Simulation summary

When AlMe3 adsorbed on chlorinated α-Al2O3(0001), with 5.1 terminal Cl and 5.1 bridging OH per nm² (intact molecule, surface coverage 0.73 nm^-2) is calculated with HSE06-D3//r²SCAN+rVV10 (remark: not checked against measurements; at best metastable, as a reacted form is lower in r2SCAN+rVV10), the adsorption energy with respect to half a free trimethylaluminum dimer is -0.08 eV.
When an O atom (bonded to 3 W of the surface) of reacted acetic acid (split into C2H4O (on W) and O (on W)) on bare W(110) slab (θ = 0.88 nm⁻²) is calculated with r²SCAN ΔSCF on r²SCAN+rVV10 geometries (remark: not checked against measurements; other products may be lower), the O 1s binding energy shift relative to O bonded to C in gas-phase AcOH (work function of the adsorbate-free surface added) is -2.81 eV, the O 1s CLS in the initial-state approximation, relative to O bonded to C in gas-phase AcOH, after addition of the adsorbate-free slab's work function is 1.72 eV and the final-state contribution to the O 1s core-level shift relative to O bonded to C in gas-phase AcOH, with the work function of the adsorbate-free surface added is -4.53 eV.
When an O atom (bonded to 1 In and 2 Ga at 1.84 to 2.14 Å) in a-InGaZnO$_4$ cooled at a rate of 270 × 10¹² K/s (quenched sample no. 2, free of defects) is calculated with LAK on r²SCAN geometries (remark: such values missed their lab check; a learned potential made the glass), the ¹⁷O quadrupolar coupling constant C_Q is 4.54 MHz.
We ran r²SCAN-D4//ωB97X-D3(BJ) on the entrance complex for the Zn(CH$_2$)(CH$_3$) + H$_2$ abstraction channel of the gas-phase H + Zn(CH$_3$)$_2$ reaction (multiplicity = 2) (remark: not checked against measurements) and found that its enthalpy minus the summed enthalpies of the isolated reactants, all at 298 K is -51.2 kJ mol⁻¹.
We ran r²SCAN+rVV10 on a P atom (in a molecule with no bond to the surface; bonded to 3 O and C) of intact adsorbed BuPO3H2 on amorphous SiO$_2$ with 4.1 Si-CH$_3$ groups/nm² (θ = 0.69 nm⁻²) (remark: one small patch, and a learned potential made the glass) and found that its smallest bonded P–O distance is 1.47 Å, its largest bonded P–O distance is 1.60 Å, its phosphorus–carbon bond length is 1.79 Å and its z coordinate relative to the highest non-hydrogen atom of the slab without adsorbate is -0.6 Å.
We ran harmonic transition-state theory on r²SCAN+rVV10//rev-vdW-DF2 on the conversion of adsorbed Al(CH3)2Cl and adsorbed TiI4 into adsorbed Al(CH3)2ClI and adsorbed TiI3 on Al-terminated Al3Ti(110) (remark: the same calculation in rev-vdW-DF2 missed its lab check on barriers; close to its periodic image, so may depend on the cell's size; only an estimate, as no saddle converged) and found that its log10 of the reverse rate coefficient in s⁻¹ per surface site at 300 °C, for unit coverages of the reacting species is 11.3.
When gaseous WCl4(NH2) (name: amidotetrachlorotungsten) is calculated with ωB97M-V//ωB97X-D3(BJ), the W 5d character of the orbital vacated on vertical ionization is 65 %, the Cl 3p character of the orbital vacated on vertical ionization is 28 % and the root-mean-square radius of the orbital emptied on vertical ionisation is 1.7 Å.
We ran r²SCAN+rVV10 on a surface Al atom (bonded to 6 Ru and 2 Al, and to O of the adsorbate; 0.1 Å above the adsorbate-free surface's top heavy atom) beside intact adsorbed Ti(OMe)4 on bare (110) face of RuAl (θ = 1.00 nm⁻²) and found that its smallest bonded Al–Ru distance is 2.57 Å, its largest bonded Al–Ru distance is 2.66 Å, its length of the shortest aluminum–aluminum bond is 3.00 Å, its longest Al–Al bond length is 3.01 Å and its r(Al_surf–O_ads) is 1.90 Å.
When a pair of neutral Ne and Rh atoms in vacuum (pair energy minus the sum of the isolated-atom energies, lowest state found) is calculated with scalar-relativistic LDA (remark: not checked against measurements), the potential energy of interaction with the atoms 0.5 Å apart is 885.7 eV, the potential energy of interaction with the atoms 0.6 Å apart is 482.6 eV, the potential energy of interaction with the atoms 0.7 Å apart is 279.1 eV, the potential energy of interaction with the atoms 0.8 Å apart is 170.2 eV, the potential energy of interaction with the atoms 0.9 Å apart is 107.0 eV and the potential energy of interaction with the atoms 1 Å apart is 67.78 eV.
When an O atom (neighbours Zn at 1.96 Å (which has 3 O), Zn at 2.07 Å (5 O), In at 2.11 Å (5 O), Zn at 2.16 Å (5 O), In at 2.63 Å (6 O); 2.66 Å from the defect) at interstitial H (charge -1; as H on metal; nearest metals Zn at 1.7 Å, Zn at 1.7 Å, Zn at 2.7 Å, In at 2.9 Å and Zn at 3.0 Å) in amorphous In-Ga-Zn-O (In:Ga:Zn = 1:1:2) is calculated with DFT-r2SCAN (remark: not checked against measurements; a learned potential made the glass; usually not the lowest form at this charge; without the cell's charged background, about 0.2 eV higher per unit of positive charge; with the core hole its sign may differ), the O 1s XPS binding energy shift (initial-state approximation) referenced to the mean of all O sites in the defect-free film is -0.08 eV and the O 1s binding energy shift in the initial-state approximation, relative to the same atom without the defect is 0.24 eV.
When a free-standing rock-salt (Fm-3m) MgO(210) slab with 16 cation layers (2×1 surface unit cell, area 39 Å², HF adsorbed on both sides, 2 on each) is calculated with one-shot HSE06 on r²SCAN+rVV10 orbitals and geometries (remark: this method missed its lab check; sensitive to the arrangement of H; the k-mesh can miss a band edge), the depth of the bulk valence band maximum below the average of the two surface vacuum levels is 7.17 eV.
When IrO(CH$_2$CHCH$_2$)* dissociation to Ir(CH$_2$CHCH$_2$)* + O* at the (111) surface of iridium is calculated with harmonic transition-state theory on optB88-vdW//rev-vdW-DF2 (remark: the same calculation in rev-vdW-DF2 missed its lab check on barriers), the log10 of the forward rate coefficient in s⁻¹ at 200 °C is 8.8, the log10 of the forward rate coefficient in s⁻¹ at 300 °C is 9.6, the log10 of the forward rate coefficient in s⁻¹ at 400 °C is 10.1 and the log10 of the reverse rate coefficient in s⁻¹ per surface site at 300 °C, for unit coverages of the reacting species is 7.7.
We ran ωB97M-V//r²SCAN+rVV10 on bis(acetylacetonato)dioxomolybdenum adsorbed on OH-terminated a-MoO$_3$ (4.1 OH/nm²) as a model for molybdenum native oxide (A = 1.46 nm² per cell) (remark: not checked against measurements; one patch of a glass that a learned potential made) and found that its molecular adsorption energy (negative if bound) is -1.60 eV.
We ran transition-state theory on r²SCAN+rVV10 on the reaction SnH4(g) → SnH3* + H* (dissociative adsorption) at two neighbouring atoms of a step's edge (bare Si and bare Si) on otherwise H-terminated Si(001)-(2×1) with nonrebonded SB steps (A = 4.73 nm² per surface cell) (remark: this method missed its lab check on barriers; a barrierless path may exist; a spin crossing wasn't calculated; its electronic state is in doubt) and found that its decadic logarithm of the rate per available site in 1/s, from the gas phase over the barrier, at 1 Torr and 400 °C is 4.5, its decadic logarithm of the rate per available site in 1/s, from the gas phase over the barrier, at 1 Torr and 600 °C is 4.2, its decadic logarithm of the rate per available site in 1/s, from the gas phase over the barrier, at 1 Torr and 800 °C is 4.2 and its decadic logarithm of the rate per available site in 1/s, from the gas phase over the barrier, at 1 Torr and 1000 °C is 4.1.
We ran rev-vdW-DF2 on the reaction HI* + Cl* → HCl* + I* on Rh(111) (remark: not checked against measurements) and found that its ΔE$_{rxn}$ (species adsorbed separately) is -0.51 eV.
We ran LAK on r²SCAN geometries on a Ga atom (neighbours O at 1.85, 1.89, 2.04 and 2.08 Å; H at 1.63 Å; nearest metal Ga at 3.00 Å; 1.63 Å from the defect) at an O vacancy holding one H (charge -1; as H on metal; the missing O was bonded to 2 In and 2 Ga; nearest metals Ga at 1.9 Å, Ga at 2.4 Å, In at 2.5 Å, In at 2.6 Å and In at 2.7 Å) in amorphous In-Ga oxide (In:Ga = 1:2) (remark: such values missed their lab check; a learned potential made the glass; metals trap two of the electrons, and in HSE06 such forms are almost never as stable as charge +1) and found that its ⁷¹Ga quadrupole coupling constant (C_Q) is -20.6 MHz and its asymmetry parameter of the nuclear quadrupole interaction is 0.45.